| crystal | space group | system | functional | remark | result |
|---|---|---|---|---|---|
| the aqueous cleavage of the Al-O bond of Al(OH)F(H2O)-OAl(OH)2(H2O) (a cluster model of Al2O3) by HCl | - | 3 further explicit waters, etchant at 1 mol/L, its parts already together, a path on which the metal first binds the new group | ωB97M-V/SMD//B3LYP-D4 | this method missed its lab check; includes the metal's uptake of water; the metal may hold too few waters; forms with a further bridge, which can be much lower, were left out | electronic energy of the reactant complex relative to the separated reactants -147.7 kJ/mol; electronic energy of the first transition state relative to the separated reactants (Al-Cl forms) -93.1 kJ/mol; electronic energy of the intermediate relative to the separated reactants (with the bond whole and a new group other than water on the metal) -129.5 kJ/mol; electronic energy of the second transition state relative to the separated reactants (Al-O breaks) -74.2 kJ/mol; electronic energy of the product complex relative to the separated reactants -108.5 kJ/mol |
| the aqueous cleavage of the Al-N bond of Al(OH)2(H2O)-NHAl(OH)2(H2O) (a cluster model of AlN) by H2O2 (keeping its O-O bond) | - | 3 further explicit waters, etchant at 1 mol/L, a path on which the metal first binds the new group | LC-ωPBE-D3(BJ)/SMD//B3LYP-D4 | this method missed its lab check; includes the metal's uptake of water; the metal may hold too few waters; forms with a further bridge, which can be much lower, were left out | Gibbs energy of the reactant complex relative to the separated reactants (25 °C) -0.6 kJ/mol; Gibbs energy of the first transition state relative to the separated reactants (Al-O forms, 25 °C) 19.3 kJ/mol; Gibbs energy of the first intermediate relative to the separated reactants (with the bond whole and a new group other than water on the metal, 25 °C) 10.6 kJ/mol; Gibbs energy of the second transition state relative to the separated reactants (2 H transfers, 25 °C) 16.7 kJ/mol; Gibbs energy of the second intermediate relative to the separated reactants (with the bond whole and a new group other than water on the metal, 25 °C) 12.7 kJ/mol; Gibbs energy of the third transition state relative to the separated reactants (Al-N breaks and H transfer, 25 °C) 63.6 kJ/mol |
| the gas-phase dissociative electron attachment e⁻ + GeBrI2 → GeBrI + I⁻ | - | - | r²SCAN-D4//ωB97X-D3(BJ) | not checked against measurements | thermochemical threshold energy at 0 K -1.84 eV |
| α-cristobalite SiO$_2$ (101) with silanol number α$_{OH}$ = 4.9 nm⁻² (single silanols) | - | C atom (in C12H31AlN3; bonded to 2 H, N and C; C-N 1.45 Å, C-C 1.53 Å; one of 4 alike) of reacted Al(NEt2)3 (turned into C12H31AlN3 (with H from the slab, on O)), adsorbate coverage of 0.61 per nm² | PBEsol ΔSCF on r²SCAN+rVV10 geometries | not checked against measurements; other products may be lower | core-level C 1s binding-energy shift (relative to C bonded to 2 H, N and C in gaseous Al(NEt2)3) 0.11 eV |
| H loss from CHCHCHCHCHC* to give CHCHCCHCHC* and H* on Si-terminated C49-TiSi$_2$(021) (a axis shortest, b axis longest) | - | - | harmonic transition-state theory on RPBE//rev-vdW-DF2 | the surface itself rearranges; the barrier may be far too high, as the path may not begin at the reactant's lowest pose | log10 of the backward rate constant in s⁻¹ (300 °C, per site at unit coverages) 4.3 |
| molybdenum phosphide | P$\bar{6}$m2 | self-supporting film (orientation (0001), thickness 1.75 nm), atomic layers: 11, termination: Mo on both faces | PBEsol on rescaled r²SCAN geometries | not checked against measurements | excess energy over the bulk crystal (0 K, surplus atoms referred to Mo metal) 0.353 eV/atom; excess energy per nominal surface area (0 K, surplus atoms referred to Mo metal) 3.48 J/m² |
| Al(CH$_3$)$_2$Cl* fragmentation step giving Al(CH$_3$)Cl* + CH$_3$* on a CoAl(110) slab with an Al/Co mixed termination | - | - | harmonic transition-state theory on r²SCAN+rVV10//rev-vdW-DF2 | the same calculation in rev-vdW-DF2 missed its lab check on barriers; it probably has a faster way to split; the slab's lower magnetic state isn't used | log10 of the forward rate constant in s⁻¹ (200 °C) 11.2; log10 of the forward rate constant in s⁻¹ (300 °C) 11.3; log10 of the forward rate constant in s⁻¹ (400 °C) 11.4; log10 of the backward rate constant in s⁻¹ (300 °C, per site at unit coverages) 3.9; log10 of the reaction probability per collision from the gas (300 °C) 0.0 |
| a free-standing (112) film of 7 cation layers cut from tetragonal (P42/nmc) Hf0.5Zr0.5O2 | - | indexed on a 3.6 × 3.6 × 5.2 Å cell, Hf and Zr in alternate planes, bare | r²SCAN+rVV10 | not checked against measurements; the film left that phase as it relaxed, and what it became depends on the search; the k-mesh can miss a band edge | ionisation energy (mean of both faces) 6.51 eV; electron affinity (mean of both faces) 2.54 eV; theoretical band gap (counting any surface states) 3.97 eV |